When the band of the antisymmetric Si-O stretch of O bonded to two Si (one mode per cell) at the reacting site after the step O-H* + SiH3(NiPr2) → O-SiH3* + HNiPr2 on α-cristobalite SiO2(101) with 4.9 single silanols per nm² (1.6 nm² cell) is calculated with r²SCAN+rVV10 (remark: such values missed their lab check in r2SCAN+rVV10; the product may have lower forms), the harmonic wavenumber is 1154 1/cm and the harmonic frequency with H replaced by D is 1146 1/cm.
When an extra B atom in amorphous Ti35Al15N50 (mean over cells, no tunneling) is calculated with PBEsol + harmonic transition-state theory on rescaled r²SCAN geometries and vibrations (remark: not checked against measurements; the glass itself settled at a site, which makes this unsure; the glass itself settled at a saddle, which makes this unsure; a most stable site has a host atom moved to another place, and a lower one may have been missed; a site's energy may be too low, if the glass itself settled; a cell of the glass isn't fully settled; the settled glass's own saddles weren't calculated, which makes the barrier unsure; for H in metallic glasses such barriers are mostly above the measured ones; a learned potential made the glass; may be off by several orders of magnitude), the log₁₀[D(25 °C)/(m²/s)] is -58.5, the log₁₀[D(100 °C)/(m²/s)] is -48.1 and the log₁₀[D(400 °C)/(m²/s)] is -29.6.